crystal & system & functional & remark & atoms-in-molecules (AIM) charge on xenon [e] & displacement of the most displaced atom of the amorphous host [Å] & glass-network distortion energy ΔE_dist [eV] \\
\hline
GeS2 (amorphous) & one Xe atom, TS geometry at one supercell's bottleneck, centred 1.48 Å from the nearest atom of the empty host, with a closest Xe–S contact of 3.29 Å & r2SCAN+rVV10 & a learned potential made the glass; the barrier is only a lower bound for its path; the top is approximate, as no saddle converged & 0.03 & 2.19 & 1.13 \\